At the rev-vdW-DF2//r2SCAN+rVV10 level, the etch step (*O)3Si(OH) + HF(g) + HF(g) → (*O)2SiF(OH) + *OH + HF(g) (HF breaking the Si-O back bond, with a second HF as the proton's relay) on α-cristobalite SiO2(101) with 4.9 single silanols per nm² (1.63 nm² cell) (remark: not checked against measurements; a better way to the gas may need less) shows a desorption energy of the gaseous product of 0.57 eV.